Simulation summary

crystal, case, theory, remark, "infrared intensity I_⊥ (per cell, field perpendicular to the surface plane) [km/mol]"
"NH2/NH-terminated β-Si3N4(0001) (6.0 NH2 nm⁻², 6.0 NH nm⁻²)", "band of the N-H stretch of hydrogen-bonded NH2 bonded to Hf and Si (the lower in wavenumber of 2 such; one mode per cell) at the reacting site before the step N-HfCl2(NH2)* + NH3 → N-HfCl(NH2)2* + HCl (earlier: HfCl4 binds at N-H and loses Cl as HCl, then NH3 replaces the grafted group's Cl with NH2, releasing HCl), simulation cell of 1.5 nm²", r2SCAN+rVV10, not checked against measurements, 12